Calculated properties

r²SCAN predicts that Al5As3PSb in Cm has a V/N of 24 Å3/atom.